The (100) surface of Ba2Au5Ga [I4mm] (16.3 Å film) was studied in optB88-vdW (remark: doubtful: it includes the strain energy of another functional's geometry), where its surface energy γ equals 0.8 J m-2.
Within HISS, the (010) facet of Sn2ZnSr [P21/m] (13.5 Å slab) (remark: doubtful: it includes the strain energy of another functional's geometry) is found to have a surface energy γ of 0.6 J m-2.
The (110) facet of BiAuCa [F-43m] (19.4 Å slab) was studied in r2SCAN, where its surface energy γ equals 0.7 J m-2.
Within vdW-DF3-opt2, the (100) surface of NbPd4 [I4/m] (12.5 Å film) (remark: doubtful: it includes the strain energy of another functional's geometry) is found to have a surface energy γ of 2.3 J m-2.
Within MS-B86bl, the (10-10) facet of ZrMgSb2 [P-3m1] (14.1 Å slab) (remark: doubtful: it includes the strain energy of another functional's geometry) is found to have a surface energy γ of 0.7 J m-2.
Within HSE12s, the (110) facet of Al3Ag4 [C2/m] (8.3 Å slab) (remark: doubtful: it includes the strain energy of another functional's geometry) is found to have a surface energy γ of 0.9 J m-2.
The (110) facet of Cu3NiSc4 [P4/mmm] (9.0 Å slab) was studied in PBEsol, where its surface energy γ equals 1.4 J m-2.
The (010) facet of Pb3SSe2 [P21/m] (8.5 Å slab) was studied in optPBE-vdW, where its surface energy γ equals 0.4 J m-2.
Within HISS, the (11-20) facet of Zr3N2 [R3m] (6.4 Å slab) (remark: doubtful: it includes the strain energy of another functional's geometry) is found to have a surface energy γ of 2.3 J m-2.
Within r2SCAN+D3(BJ)-ATM, the (11-20) surface of Mg2Cd2Se3Te [R3m] (6.5 Å film) (remark: doubtful: it includes the strain energy of another functional's geometry) is found to have a surface energy γ of 0.5 J m-2.
The (100) facet of Fe2YGeP [I4mm] (3.9 Å slab) was studied in SOGGA (remark: doubtful: it includes the strain energy of another functional's geometry), where its surface energy γ equals 2.2 J m-2.
The (110) facet of VCsSe3 [C2221] (12.9 Å slab) was studied in PBEsol, where its surface energy γ equals 0.1 J m-2.
Within r2SCAN+SOC, the (100) facet of InMgCa [P4/nmm] (4.4 Å slab) is found to have a surface energy γ of 0.8 J m-2.
Within PET-OMat-S (machine-learned potential), the (10-10) facet of CrHfP [P-62m] (5.7 Å slab) is found to have a surface energy γ of 2.2 J m-2.
Within r2SCAN, the (110) facet of ZnRu2W [Fm-3m] (4.3 Å slab) is found to have a surface energy γ of 2.5 J m-2.
Within PBEsol, the (100) facet of V3Sc2O8 [C2/m] (14.9 Å slab) is found to have a surface energy γ of 1.6 J m-2.